Simulation summary

wurtzite AlN in P63mc, Hf on Al's site next to Zr on Al's site, charge +1, spin 1/2, about C1 symmetry, nucleus: Al with 4 N at 1.86 to 1.90 Å, 3.15 Å from the atom with the most spin by HSE (remark: the isotropic part lacks core polarization) -> smallest-magnitude principal value of the ²⁷Al hyperfine tensor 11.8 MHz, intermediate-magnitude principal component of A(²⁷Al) 12.0 MHz, ²⁷Al principal hyperfine constant Aii (largest in magnitude) 14.2 MHz